Calculated properties

Crystal	Symmetry	Case	Functional	Remark	Formation enthalpy [eV]
intermetallic IrAgCu<sub>6</sub>	P4/mmm	neutral Cu-on-Ir antisite, 32-atom cell, μ<sub>i</sub> = μ<sub>i</sub>(pure element)	r²SCAN+SOC	-	-0.53
indium gallium aluminum antimonide In<sub>3</sub>Ga<sub>2</sub>Al<sub>2</sub>Sb<sub>7</sub>	Cm	neutral Sb vacancy (site 5 of 7), 42-atom cell, μ<sub>i</sub> = μ<sub>i</sub>(pure element)	GGA-PBEsol	doubtful	1.95